Simulation summary

r2SCAN+rVV10 predicts that Cu2In2TeS3 (No. 5) has a cell volume per atom of 22.9 A^3/atom. r2SCAN+U gives BiMnGeO5 (No. 55) a cell volume per atom of 11.9 A^3/atom. r2SCAN+rVV10 gives Si2Te3 (No. 162) a cell volume per atom of 28.3 A^3/atom. PBEsol gives In4Sn2Bi (No. 139) a cell volume per atom of 26.8 A^3/atom. r2SCAN0 gives Sc2Ga2Hf5O16 (C2/m) a cell volume per atom of 12.5 A^3/atom. r2SCAN predicts that Sr4Ti3TaO12 (No. 229) has a cell volume per atom of 12.3 A^3/atom. r2SCAN gives CsFe2As2 (No. 139) a cell volume per atom of 24.3 A^3/atom. r2SCAN predicts that Mn3FeNi6 (No. 12) has a cell volume per atom of 11.6 A^3/atom. r2SCAN gives TiTaNb4Sn2 (No. 115) a cell volume per atom of 18.5 A^3/atom. PBEsol gives NbW3C3 (Pm-3m) a cell volume per atom of 11.4 A^3/atom. r2SCAN+rVV10 gives UOsTe (No. 216) a cell volume per atom of 23.3 A^3/atom. r2SCAN+U predicts that RhVO4 (No. 13) (no spin) has a cell volume per atom of 9.9 A^3/atom. r2SCAN+rVV10 predicts that In2O (No. 164) has a cell volume per atom of 19.7 A^3/atom. r2SCAN gives Mg2PbN (No. 194) a cell volume per atom of 17.6 A^3/atom. r2SCAN predicts that HgGa2Te2 (No. 187) has a cell volume per atom of 33.0 A^3/atom. r2SCAN+U predicts that Mg19CoO20 (No. 123) has a cell volume per atom of 9.3 A^3/atom.